Simulation summary

[HSE06 + SOC] HgSnS (Cmcm): intrinsic Saa(300 K) = -39 μV K⁻¹, intrinsic Saa(600 K) = -60 μV K⁻¹, intrinsic Saa(900 K) = -76 μV K⁻¹, Sb (undoped, 300 K) = -66 μV K⁻¹, Sb (undoped, 600 K) = -98 μV K⁻¹, Sb (undoped, 900 K) = -117 μV K⁻¹
[HSE06 + SOC] B4Ti3 (Immm, orthorhombic): intrinsic thermopower at 300 K = 0 μV K⁻¹, intrinsic thermopower at 600 K = -2 μV K⁻¹, intrinsic thermopower at 900 K = -3 μV K⁻¹